Computed values

Pb2SnAs2 (space group R-3m, no. 166); r2SCAN, from the Fermi surface; mean plasma frequency in r2SCAN 3.96 eV
Sr3Ir (space group Cmcm, no. 63); r2SCAN, from the Fermi surface; mean plasma frequency in r2SCAN 2.63 eV
LuTe2 (space group P-3m1); r2SCAN, from the Fermi surface; mean plasma frequency in r2SCAN 4.04 eV
hexagonal Sb2Te (space group P-3m1); r2SCAN, from the Fermi surface; mean plasma frequency in r2SCAN 1.38 eV
Sc3Ir (space group Cmcm); r2SCAN, from the Fermi surface; mean plasma frequency in r2SCAN 2.57 eV
Bi2Sn2Te3 (space group R-3m, no. 166); r2SCAN, from the Fermi surface; mean plasma frequency in r2SCAN 4.65 eV
Sb4AsTe4 (space group P-3m1); r2SCAN, from the Fermi surface; mean plasma frequency in r2SCAN 4.77 eV
GaS2 (space group R3m, no. 160); r2SCAN, from the Fermi surface; mean plasma frequency in r2SCAN 2.59 eV
NaHfS2 (space group P63/mmc, no. 194); r2SCAN, from the Fermi surface; mean plasma frequency in r2SCAN 1.40 eV
PbSn2As2 (space group R-3m, no. 166); r2SCAN, from the Fermi surface; mean plasma frequency in r2SCAN 4.34 eV
As3Se2 (space group R-3m, no. 166); r2SCAN, from the Fermi surface; mean plasma frequency in r2SCAN 4.98 eV
Ge3As2 (space group R-3m, no. 166); r2SCAN, from the Fermi surface; mean plasma frequency in r2SCAN 6.27 eV